Relaxed structures from a DFT study of a Ga vacancy near the interface of Al2SiO5 on GaN(0001)

They can include metastable forms and reference structures, such as a clean host or a free molecule. Learned potentials proposed many of the starting structures, and made any amorphous part.

A periodic cell (Al30Ga74H4N75O76Si15, charge +2, net moment 1 μB), relaxed in HSE06:
274
Lattice="11.4785 0 0 -0.4415 11.47 0 0.5053 -0.5656 23.5528" pbc="T T T"
N 3.629 0.91 0.005
N 7.268 8.616 0.049
N 0.483 1.657 0.067
N 8.096 5.558 0.086
N 10.305 7.855 0.084
N 1.008 10.158 0.068
N 9.419 10.881 0.112
N 2.721 3.966 0.219
Ga 8.486 0.727 0.494
Ga 5.426 1.488 0.48
Ga 7.623 3.73 0.541
Ga 4.611 4.537 0.513
Ga 3.666 7.551 0.518
Ga 1.395 5.366 0.578
Ga 9.884 6.021 0.615
Ga 6.729 6.845 0.614
Ga 5.877 9.843 0.552
Ga 2.849 10.542 0.585
Ga 2.256 2.099 0.651
Ga 10.723 2.998 0.668
Ga 0.6 8.36 0.67
Ga 8.96 9.095 0.731
Ga -0.307 11.396 0.772
N 8.511 0.691 2.486
N 5.443 1.445 2.45
N 7.647 3.738 2.519
N 4.583 4.511 2.537
N 3.636 7.556 2.529
N 5.872 9.884 2.524
N 2.782 10.605 2.535
N 2.35 2.167 2.605
N 10.759 2.965 2.649
Ga 2.787 3.995 2.604
N 1.432 5.312 2.583
N 9.846 6.048 2.581
N 6.75 6.821 2.583
N 0.582 8.341 2.609
N 0.153 -0.03 2.715
N 8.982 9.125 2.655
Ga 5.879 3.203 3.125
Ga 4.974 6.307 3.141
Ga 6.75 0.186 3.168
Ga 3.715 0.893 3.234
Ga 8.953 2.456 3.171
Ga 11.147 4.771 3.202
Ga 8.062 5.528 3.169
Ga 1.911 7.076 3.219
Ga 10.292 7.829 3.234
Ga 7.184 8.612 3.195
Ga 4.105 9.343 3.17
Ga 1.044 10.127 3.245
Ga 9.394 10.922 3.248
Ga 0.646 1.748 3.354
N 6.782 0.172 5.129
N 3.755 0.811 5.092
N 8.963 2.448 5.135
N 5.867 3.201 5.092
N 8.032 5.516 5.136
N 4.942 6.27 5.114
N 4.091 9.287 5.132
N 11.105 4.76 5.156
N 1.877 7.026 5.176
N 10.275 7.832 5.186
N 7.182 8.606 5.152
N 1.011 10.114 5.191
N 9.442 10.93 5.198
N 0.725 1.806 5.471
Ga 5.375 1.408 5.745
Ga 8.506 0.675 5.814
Ga 7.645 3.713 5.764
Ga 9.761 6.069 5.785
Ga 6.734 6.836 5.76
Ga 3.649 7.555 5.81
Ga 0.549 8.37 5.838
Ga 8.944 9.128 5.8
Ga 5.828 9.872 5.769
Ga 2.796 10.628 5.778
Ga 0.17 -0.099 5.907
Ga 10.657 3.008 5.853
Ga 4.841 4.558 5.855
Ga 1.189 5.438 5.908
N 1.793 2.517 6.124
N 2.05 2.232 7.501
N 5.335 1.462 7.698
N 7.546 3.729 7.709
N 4.44 4.486 7.689
N 9.789 6.036 7.719
N 6.658 6.781 7.704
N 3.61 7.549 7.743
N 8.893 9.081 7.748
N 5.791 9.861 7.726
N 11.515 -0.132 7.84
N 8.458 0.68 7.758
N 10.606 2.99 7.772
N 1.372 5.285 7.758
N 0.536 8.346 7.782
N 2.702 10.59 7.755
Ga 6.668 0.183 8.339
Ga 3.584 0.901 8.277
Ga 2.673 3.982 8.325
Ga 8.007 5.527 8.318
Ga 0.379 1.666 8.415
Ga 8.857 2.463 8.408
Ga 5.785 3.214 8.373
Ga 11.072 4.754 8.41
Ga 4.904 6.287 8.418
Ga 1.864 7.079 8.421
Ga 10.237 7.822 8.378
Ga 7.113 8.574 8.357
Ga 4.041 9.329 8.418
Ga 0.962 10.123 8.495
Ga 9.29 10.843 8.454
N 8.032 5.538 10.232
N 6.651 0.221 10.258
N 3.565 0.933 10.266
N 0.446 1.687 10.345
N 5.767 3.265 10.295
N 2.686 3.979 10.284
N 11.118 4.748 10.327
N 1.855 7.041 10.329
N 10.267 7.806 10.306
N 7.091 8.556 10.287
N 8.891 2.482 10.353
N 4.893 6.244 10.353
N 4.023 9.293 10.366
N 9.253 10.845 10.421
N 0.932 10.16 10.49
Ga 5.336 1.462 10.905
Ga 2.232 2.191 10.868
Ga 7.548 3.793 10.874
Ga 9.782 6.04 10.876
Ga 6.678 6.769 10.896
Ga 5.796 9.874 10.896
Ga 8.376 0.7 10.98
Ga 10.642 2.998 11.003
Ga 4.443 4.492 11.03
Ga 1.389 5.286 10.96
Ga 0.538 8.312 10.963
Ga 8.853 9.003 11.013
Ga 11.434 -0.078 11.058
Ga 3.597 7.521 11.117
Ga 2.767 10.601 11.08
H 8.948 8.6 12.486
O 6 10.322 12.6
O 2.199 2.075 12.717
O 7.521 3.824 12.712
O 9.759 5.657 12.702
O 6.827 6.407 12.672
O 8.3 1.076 12.835
O 5.403 1.816 12.763
O 1.155 5.436 12.85
O 0.939 8.162 12.754
O 3.27 10.514 12.841
O 11.049 0.378 12.892
O 11.078 3.15 12.88
O 4.101 4.158 12.888
O 3.532 7.064 12.88
Al 7.06 2.249 13.415
Al 0.586 1.768 13.518
Al 11.106 4.823 13.5
Al 8.164 5.419 13.525
Al 3.824 2.235 13.593
Al 2.124 6.639 13.789
Al 9.468 0.183 13.889
O 8.126 10.082 14.007
Si 6.441 10.067 14.091
Si 0.534 8.807 14.183
Al 6.334 7.04 14.279
Si 4.254 4.758 14.425
O 1.328 10.185 14.421
Si 2.85 10.808 14.358
O 10.474 8.876 14.45
O 3.414 0.905 14.643
O 8.104 7.022 14.618
O 5.926 8.644 14.62
O 5.544 5.584 14.808
Al 8.821 8.621 14.848
O 8.778 4.465 14.871
O 6.472 -0.283 15.145
O 7.082 2.411 15.082
O 4.077 3.249 15.113
O 2.937 5.507 15.089
O 1.137 7.529 15.075
O 0.767 1.716 15.185
O 11.198 5.241 15.267
O 9.703 0.768 15.455
O 3.55 10.29 15.809
Si 9.772 4.755 16.035
Al 0.098 6.753 16.442
O 8.622 9.222 16.418
Al 5.612 -0.371 16.633
Al 1.08 0.832 16.571
Si 6.675 2.439 16.584
Al 3.632 2.4 16.739
O 5.311 1.52 16.841
O 10.113 3.38 16.875
O 9.703 6.118 16.949
O 0.778 10.582 16.869
Al 9.499 1.356 17.01
O 1.778 3.503 16.961
Al 2.779 5.037 16.958
O 6.609 3.882 17.246
O 2.701 0.98 17.299
O 1.473 6.179 17.415
O 11.173 8.155 17.402
Al 2.663 10.636 17.368
O 7.787 1.619 17.535
Al 0.245 3.242 17.702
O 4.009 3.884 17.741
O 3.905 6.612 17.696
O 6.719 6.778 17.759
Si 8.156 9.698 17.831
O 6.547 10.133 17.764
O 11.314 1.39 17.874
Si 0.409 9.429 17.966
O 9.383 -0.282 18.224
Al 8.446 6.74 18.228
O 2.039 9.054 18.182
O 4.221 10.788 18.189
Al 2.422 7.324 18.437
Si 5.325 6.896 18.532
Al 5.552 4.074 18.603
O 8.458 8.447 18.826
Al 10.768 0.15 19.239
O 11.35 4.086 19.18
Al 5.449 10.057 19.203
O 11.275 10.206 19.207
O 8.866 5.319 19.272
O 4.971 8.297 19.301
Al 7.555 1.735 19.389
O 9.18 2.55 19.468
O 5.38 5.579 19.562
O 6.198 2.814 19.671
Si 9.787 4.094 19.661
O 7.116 0.09 19.973
O 2.094 6.938 20.043
O 10.716 0.908 20.896
O 5.366 10.029 21.072
O 1.785 -0.366 21.326
O 10.148 3.824 21.296
O 9.415 7.295 21.322
O 8.063 9.853 21.349
O 7.692 1.985 21.352
O 1.452 2.577 21.368
O 2.344 4.737 21.4
O 6.378 7.498 21.351
O 2.93 9.009 21.404
Al 9.466 2.148 21.522
O 4.633 2.69 21.487
Si 6.28 2.952 21.502
O 6.734 4.494 21.514
Al 5.692 5.88 21.477
O 0.328 6.042 21.503
Si 2.432 6.379 21.501
O 4.07 6.678 21.524
Al 4.634 8.434 21.508
O 0.244 8.662 21.48
Si 6.778 10.797 21.466
Al 0.474 4.239 21.574
Al 7.956 8.139 21.69
Al 0.849 0.988 21.753
Si 1.534 9.598 21.839
Al 3.065 3.223 21.868
Si 10.897 7.325 21.876
H 4.084 0.329 22.539
H 8.563 5.004 22.62
H 9.964 10.237 22.648
N 7.212 -0.342 23.247
N 9.511 1.934 23.438
N 6.371 2.686 23.419
N 2.335 6.559 23.387
N 11.696 4.173 23.534
N 5.508 5.737 23.528
N 4.664 8.743 23.489

A periodic cell (Al30Ga74H4N75O76Si15, charge +2, net moment 1 μB), relaxed in HSE06:
274
Lattice="11.4785 0 0 -0.4415 11.47 0 0.5053 -0.5656 23.5528" pbc="T T T"
N 3.619 0.901 0.044
N 11.205 4.729 0.012
N 4.979 6.25 0.014
N 0.5 1.655 0.104
N 2.708 3.933 0.139
N 8.091 5.539 0.098
N 10.303 7.837 0.093
N 7.263 8.581 0.06
N 1.014 10.128 0.085
N 9.419 10.864 0.109
Ga 8.487 0.716 0.484
Ga 5.419 1.47 0.484
Ga 7.594 3.718 0.547
Ga 3.654 7.516 0.526
Ga 5.878 9.815 0.548
Ga 4.519 4.489 0.601
Ga 9.884 6.001 0.624
Ga 6.705 6.807 0.63
Ga 2.852 10.532 0.586
Ga 2.285 2.151 0.706
Ga 10.713 2.991 0.67
Ga 1.442 5.28 0.659
Ga 0.606 8.318 0.674
Ga 8.955 9.074 0.731
Ga -0.301 11.38 0.757
N 8.512 0.681 2.481
N 5.446 1.413 2.481
N 7.617 3.724 2.531
N 3.63 7.532 2.541
N 5.878 9.858 2.522
N 4.49 4.455 2.618
N 1.452 5.25 2.647
N 9.831 6.04 2.588
N 6.721 6.789 2.6
N 0.583 8.325 2.615
N 2.8 10.589 2.571
N 0.146 -0.058 2.705
N 2.379 2.117 2.669
N 10.741 2.962 2.651
N 8.972 9.109 2.656
Ga 6.767 0.152 3.151
Ga 3.745 0.853 3.235
Ga 8.934 2.454 3.168
Ga 5.852 3.199 3.151
Ga 2.737 3.915 3.203
Ga 11.138 4.775 3.223
Ga 8.048 5.514 3.182
Ga 4.944 6.257 3.175
Ga 1.905 7.047 3.234
Ga 10.288 7.819 3.235
Ga 7.179 8.574 3.197
Ga 4.123 9.298 3.156
Ga 1.042 10.108 3.23
Ga 9.386 10.907 3.233
Ga 0.62 1.73 3.283
N 6.762 0.15 5.114
N 8.939 2.464 5.13
N 5.782 3.157 5.114
N 8.017 5.506 5.143
N 4.887 6.202 5.145
N 4.108 9.307 5.125
N 11.093 4.807 5.167
N 1.869 7.045 5.184
N 10.283 7.86 5.183
N 7.179 8.571 5.154
N 1.058 10.174 5.181
N 9.447 10.954 5.186
N 0.801 1.931 5.375
N 2.509 3.707 5.356
Ga 5.319 1.342 5.675
Ga 2.855 10.649 5.747
Ga 8.498 0.697 5.798
Ga 10.631 3.075 5.821
Ga 7.566 3.715 5.76
Ga 4.488 4.413 5.809
Ga 1.331 5.317 5.834
Ga 9.765 6.083 5.781
Ga 6.678 6.776 5.761
Ga 3.641 7.543 5.801
Ga 0.572 8.368 5.824
Ga 8.943 9.129 5.79
Ga 5.858 9.842 5.771
Ga 0.184 -0.069 5.871
N 1.949 2.547 5.979
N 2.138 2.361 7.377
N 5.337 1.473 7.639
N 8.47 0.71 7.736
N 10.629 3.032 7.739
N 7.555 3.745 7.705
N 4.465 4.519 7.724
N 1.373 5.333 7.749
N 9.788 6.074 7.715
N 6.67 6.81 7.706
N 3.62 7.581 7.737
N 8.91 9.123 7.736
N 5.809 9.88 7.719
N 2.731 10.648 7.714
N 11.553 -0.062 7.792
N 0.547 8.398 7.767
Ga 6.689 0.204 8.316
Ga 3.651 0.912 8.321
Ga 0.429 1.739 8.342
Ga 5.789 3.251 8.345
Ga 2.704 4.091 8.344
Ga 8.013 5.55 8.306
Ga 8.877 2.495 8.387
Ga 11.094 4.809 8.383
Ga 4.922 6.303 8.403
Ga 1.862 7.109 8.398
Ga 10.248 7.855 8.36
Ga 7.136 8.592 8.351
Ga 4.062 9.343 8.407
Ga 9.316 10.887 8.422
Ga 0.977 10.165 8.462
N 6.67 0.25 10.235
N 8.043 5.561 10.223
N 3.589 0.963 10.269
N 0.485 1.729 10.283
N 8.918 2.51 10.331
N 5.783 3.282 10.28
N 2.698 4.016 10.294
N 11.131 4.782 10.307
N 4.906 6.275 10.349
N 1.865 7.078 10.314
N 10.28 7.835 10.286
N 7.112 8.586 10.284
N 4.037 9.327 10.352
N 9.28 10.884 10.384
N 0.953 10.199 10.453
Ga 5.368 1.491 10.908
Ga 2.252 2.232 10.862
Ga 7.565 3.814 10.858
Ga 9.793 6.068 10.86
Ga 6.691 6.795 10.886
Ga 0.548 8.348 10.941
Ga 5.815 9.903 10.887
Ga 11.459 -0.034 11.018
Ga 8.401 0.731 10.956
Ga 10.67 3.031 10.971
Ga 4.466 4.521 11.025
Ga 1.396 5.327 10.954
Ga 8.879 9.04 10.991
Ga 3.605 7.545 11.106
Ga 2.78 10.621 11.078
H 9.005 8.678 12.471
O 6.004 10.369 12.589
O 2.217 2.083 12.707
O 7.538 3.837 12.698
O 9.771 5.679 12.687
O 6.839 6.419 12.66
O 0.927 8.209 12.731
O 8.32 1.093 12.815
O 5.425 1.832 12.762
O 1.163 5.464 12.845
O 3.273 10.529 12.836
O 11.067 0.404 12.856
O 11.104 3.17 12.854
O 4.118 4.172 12.885
O 3.532 7.093 12.872
Al 7.085 2.266 13.411
Al 0.6 1.785 13.507
Al 11.115 4.843 13.489
Al 8.178 5.437 13.51
Al 3.843 2.247 13.588
Al 2.145 6.644 13.796
Al 9.485 0.19 13.867
O 8.132 10.094 13.991
Si 6.447 10.085 14.076
Si 0.538 8.826 14.171
Al 6.345 7.052 14.265
Si 4.271 4.765 14.426
O 1.337 10.201 14.422
Si 2.858 10.82 14.358
O 10.482 8.899 14.46
O 3.431 0.917 14.638
O 8.114 7.039 14.605
O 5.925 8.656 14.582
O 5.559 5.597 14.801
Al 8.828 8.637 14.845
O 8.79 4.477 14.852
O 6.483 -0.283 15.149
O 7.105 2.409 15.081
O 4.095 3.255 15.11
O 2.952 5.513 15.088
O 1.141 7.539 15.055
O 0.778 1.715 15.173
O 11.202 5.253 15.26
O 9.717 0.763 15.437
O 3.557 10.297 15.806
Si 9.776 4.758 16.026
Al 0.105 6.761 16.433
O 8.609 9.233 16.411
Al 5.621 -0.375 16.637
Al 1.088 0.838 16.567
Si 6.691 2.436 16.584
Al 3.65 2.397 16.733
O 5.326 1.516 16.836
O 10.114 3.377 16.855
O 9.7 6.114 16.949
O 0.786 10.589 16.871
Al 9.506 1.337 16.998
O 1.775 3.51 16.956
Al 2.782 5.038 16.966
O 6.614 3.88 17.241
O 2.711 0.984 17.291
O 1.475 6.187 17.412
O 11.172 8.164 17.388
Al 2.667 10.636 17.366
O 7.802 1.617 17.538
Al 0.239 3.245 17.692
O 4.015 3.879 17.736
O 3.902 6.603 17.708
O 6.714 6.766 17.775
Si 8.158 9.693 17.833
O 6.547 10.127 17.773
O 11.312 1.39 17.867
Si 0.412 9.431 17.964
O 9.391 -0.289 18.222
Al 8.444 6.727 18.233
O 2.04 9.052 18.18
O 4.224 10.783 18.19
Si 5.32 6.881 18.55
Al 2.42 7.321 18.451
Al 5.559 4.067 18.604
O 8.464 8.438 18.819
Al 10.771 0.149 19.247
O 11.338 4.089 19.161
Al 5.446 10.043 19.209
O 11.28 10.205 19.208
O 8.861 5.312 19.282
O 4.968 8.284 19.316
Al 7.555 1.727 19.398
O 9.176 2.546 19.499
O 5.369 5.563 19.575
O 6.205 2.808 19.665
Si 9.791 4.093 19.672
O 7.133 0.076 19.985
O 2.096 6.947 20.06
O 10.707 0.895 20.911
O 5.37 10.012 21.078
O 10.162 3.823 21.306
O 9.421 7.273 21.329
O 1.765 -0.379 21.355
O 7.677 1.975 21.376
O 1.432 2.558 21.363
O 2.345 4.709 21.357
O 6.367 7.467 21.373
O 2.94 9.026 21.411
O 8.058 9.819 21.364
Al 9.457 2.148 21.523
O 4.627 2.609 21.46
Si 6.257 2.927 21.518
O 6.707 4.468 21.53
Al 5.667 5.852 21.51
O 0.351 6.031 21.522
Si 2.411 6.342 21.512
O 4.053 6.663 21.546
Al 4.627 8.416 21.515
O 0.247 8.647 21.493
Si 6.782 10.776 21.472
Al 0.488 4.221 21.612
Al 7.951 8.104 21.703
Al 0.84 0.98 21.783
Al 3.066 3.19 21.83
Si 10.902 7.309 21.887
Si 1.536 9.584 21.852
H 4.063 0.341 22.579
H 8.556 4.989 22.631
H 9.957 10.214 22.645
N 7.21 -0.363 23.256
N 9.5 1.927 23.443
N 2.331 6.502 23.414
N 6.334 2.677 23.455
N 4.658 8.719 23.506

A periodic cell (Al30Ga74H4N75O76Si15, charge +1), relaxed in HSE06:
274
Lattice="11.4785 0 0 -0.4415 11.47 0 0.5053 -0.5656 23.5528" pbc="T T T"
N 3.588 0.923 0.033
N 7.236 8.603 0.05
N 0.992 10.132 0.039
N 0.467 1.663 0.065
N 2.694 3.963 0.095
N 8.072 5.552 0.081
N 10.282 7.847 0.068
N 9.377 10.869 0.076
Ga 8.459 0.725 0.489
Ga 5.392 1.494 0.475
Ga 7.573 3.733 0.539
Ga 3.637 7.534 0.524
Ga 10.68 3.01 0.628
Ga 4.515 4.516 0.561
Ga 1.411 5.304 0.609
Ga 9.872 6.007 0.605
Ga 6.694 6.825 0.621
Ga 5.848 9.832 0.554
Ga 2.817 10.545 0.568
Ga 2.242 2.19 0.673
Ga 0.584 8.331 0.653
Ga 8.934 9.08 0.719
Ga -0.336 11.372 0.7
N 8.475 0.689 2.48
N 5.408 1.447 2.46
N 7.6 3.74 2.515
N 4.52 4.497 2.537
N 3.615 7.557 2.532
N 5.845 9.881 2.528
N 2.754 10.605 2.535
N 2.298 2.188 2.624
N 10.688 2.985 2.579
N 1.419 5.299 2.565
N 9.824 6.04 2.57
N 6.722 6.81 2.582
N 0.56 8.331 2.59
N 8.945 9.1 2.639
N -0.345 11.371 2.622
Ga 3.657 0.913 3.126
Ga 5.836 3.228 3.146
Ga 2.753 4.003 3.122
Ga 6.72 0.185 3.159
Ga 0.526 1.699 3.192
Ga 8.911 2.469 3.163
Ga 11.14 4.769 3.2
Ga 8.044 5.526 3.173
Ga 4.947 6.288 3.159
Ga 1.883 7.061 3.222
Ga 10.271 7.816 3.224
Ga 7.154 8.594 3.197
Ga 4.079 9.335 3.164
Ga 1.004 10.112 3.222
Ga 9.351 10.896 3.215
N 6.732 0.18 5.129
N 3.816 0.749 5.059
N 0.303 1.626 5.118
N 8.914 2.466 5.129
N 5.837 3.231 5.118
N 2.8 4.229 5.059
N 8.045 5.527 5.138
N 4.953 6.294 5.127
N 4.073 9.34 5.138
N 11.135 4.766 5.157
N 1.864 7.07 5.176
N 10.263 7.83 5.176
N 7.153 8.596 5.154
N 0.986 10.115 5.181
N 9.361 10.883 5.168
Ga 8.492 0.69 5.795
Ga 5.441 1.474 5.798
Ga 10.649 3.022 5.811
Ga 7.598 3.746 5.766
Ga 4.561 4.518 5.792
Ga 1.386 5.302 5.816
Ga 9.805 6.046 5.776
Ga 6.713 6.807 5.765
Ga 3.643 7.557 5.795
Ga 0.544 8.337 5.827
Ga 8.916 9.092 5.794
Ga 5.829 9.865 5.786
Ga 2.736 10.565 5.843
Ga 11.125 11.324 5.857
N 8.497 0.688 7.744
N 5.383 1.464 7.731
N 10.685 2.983 7.746
N 7.592 3.733 7.72
N 4.505 4.51 7.73
N 1.425 5.278 7.747
N 9.828 6.036 7.719
N 6.702 6.797 7.716
N 3.641 7.558 7.741
N 8.925 9.092 7.747
N 5.82 9.869 7.74
N 11.561 -0.105 7.804
N 0.562 8.361 7.78
N 2.741 10.606 7.792
N 2.297 2.204 8.072
Ga 8.047 5.535 8.313
Ga 6.722 0.19 8.351
Ga 3.68 0.879 8.44
Ga 0.456 1.68 8.425
Ga 8.919 2.475 8.386
Ga 5.821 3.249 8.384
Ga 2.762 4.063 8.42
Ga 11.143 4.764 8.379
Ga 4.949 6.287 8.408
Ga 1.883 7.068 8.397
Ga 10.267 7.823 8.367
Ga 7.149 8.579 8.363
Ga 4.073 9.315 8.435
Ga 9.335 10.859 8.436
Ga 0.984 10.132 8.496
N 8.069 5.546 10.235
N 6.708 0.226 10.269
N 8.942 2.491 10.34
N 5.809 3.265 10.321
N 11.162 4.754 10.318
N 1.887 7.053 10.323
N 10.301 7.811 10.3
N 7.136 8.567 10.299
N 3.643 0.906 10.4
N 0.487 1.69 10.377
N 2.737 4.016 10.38
N 4.936 6.256 10.361
N 4.066 9.293 10.382
N 9.304 10.857 10.409
N 0.973 10.171 10.495
Ga 2.283 2.204 10.894
Ga 7.595 3.796 10.867
Ga 9.823 6.041 10.862
Ga 6.716 6.777 10.895
Ga 5.84 9.881 10.904
Ga 8.434 0.713 10.973
Ga 5.409 1.465 10.958
Ga 10.687 3.011 11.001
Ga 1.421 5.307 10.982
Ga 0.572 8.32 10.953
Ga 8.901 9.015 11.004
Ga 11.477 -0.07 11.069
Ga 4.501 4.51 11.068
Ga 3.63 7.516 11.117
Ga 2.811 10.579 11.133
H 9.013 8.649 12.487
O 6.016 10.358 12.607
O 2.23 2.091 12.749
O 7.572 3.83 12.71
O 9.789 5.673 12.699
O 6.844 6.402 12.676
O 8.347 1.089 12.835
O 5.457 1.823 12.808
O 0.952 8.185 12.752
O 11.084 0.379 12.909
O 11.101 3.161 12.892
O 4.156 4.156 12.926
O 1.17 5.454 12.872
O 3.552 7.056 12.885
O 3.299 10.423 12.891
Al 7.114 2.264 13.427
Al 0.614 1.781 13.527
Al 11.124 4.834 13.508
Al 8.194 5.431 13.515
Al 3.862 2.236 13.613
Al 2.154 6.638 13.805
Al 9.501 0.187 13.894
O 8.144 10.093 14.007
Si 6.458 10.079 14.093
Si 0.551 8.812 14.185
Al 6.355 7.04 14.28
O 1.334 10.193 14.45
Si 2.868 10.788 14.385
Si 4.28 4.757 14.458
O 10.493 8.871 14.47
O 3.451 0.886 14.638
O 8.126 7.032 14.615
O 5.945 8.648 14.603
O 5.563 5.596 14.837
Al 8.835 8.63 14.849
O 8.793 4.479 14.87
O 7.126 2.407 15.095
O 4.093 3.244 15.142
O 2.956 5.505 15.11
O 1.16 7.534 15.075
O 6.485 -0.288 15.162
O 0.789 1.732 15.196
O 11.205 5.255 15.278
O 9.725 0.767 15.464
O 3.56 10.282 15.841
Si 9.778 4.765 16.043
Al 0.108 6.765 16.438
O 8.616 9.235 16.415
Al 5.622 -0.375 16.649
Al 1.089 0.854 16.587
Si 6.69 2.44 16.589
O 5.326 1.521 16.844
Al 3.659 2.405 16.761
O 10.113 3.389 16.88
O 0.786 10.606 16.888
Al 9.502 1.351 17.019
O 1.768 3.519 16.993
Al 2.777 5.044 16.98
O 9.701 6.125 16.959
O 6.612 3.889 17.235
O 2.714 0.995 17.308
O 1.47 6.193 17.425
O 11.174 8.173 17.383
Al 2.668 10.648 17.39
O 7.792 1.616 17.541
Al 11.713 3.253 17.725
O 3.896 6.613 17.705
O 4.015 3.891 17.751
O 6.711 6.782 17.753
Si 8.152 9.701 17.83
O 6.542 10.133 17.766
O 11.312 1.398 17.887
Si 0.408 9.439 17.966
O 9.38 -0.281 18.226
Al 8.435 6.738 18.231
O 2.036 9.064 18.189
O 4.223 10.806 18.208
Si 5.32 6.899 18.536
Al 2.419 7.335 18.451
Al 5.565 4.085 18.602
O 8.454 8.447 18.818
O 11.324 4.098 19.195
Al 5.448 10.061 19.215
O 11.257 10.202 19.206
Al 10.759 0.15 19.252
O 8.837 5.313 19.271
O 4.966 8.304 19.29
Al 7.541 1.727 19.396
O 9.164 2.546 19.473
O 6.198 2.816 19.649
O 5.378 5.584 19.56
Si 9.761 4.093 19.672
O 7.104 0.076 19.972
O 2.071 6.967 20.053
O 10.688 0.902 20.902
O 5.354 10.022 21.079
O 1.745 -0.372 21.315
O 7.659 1.971 21.349
O 1.42 2.568 21.317
O 10.115 3.822 21.302
O 2.323 4.727 21.316
O 9.391 7.298 21.311
O 4.609 2.624 21.424
O 6.353 7.49 21.353
O 2.928 9.043 21.373
O 8.04 9.844 21.352
Al 9.433 2.145 21.524
Si 6.241 2.936 21.507
O 6.694 4.478 21.507
Al 5.665 5.871 21.505
O 0.299 6.033 21.48
Si 2.41 6.357 21.495
O 4.047 6.676 21.511
Al 4.611 8.431 21.516
O 0.23 8.649 21.458
Si 6.759 10.793 21.475
Al 0.459 4.234 21.558
Al 7.929 8.129 21.7
Al 0.831 0.992 21.756
Al 3.048 3.21 21.795
Si 1.518 9.589 21.815
Si 10.876 7.317 21.862
H 4.038 0.363 22.567
H 8.539 4.999 22.616
H 9.879 10.223 22.612
N 7.181 -0.347 23.251
N 9.464 1.931 23.426
N 6.318 2.69 23.415
N 2.314 6.525 23.372
N 11.687 4.173 23.508
N 5.474 5.716 23.533
N 4.633 8.736 23.492
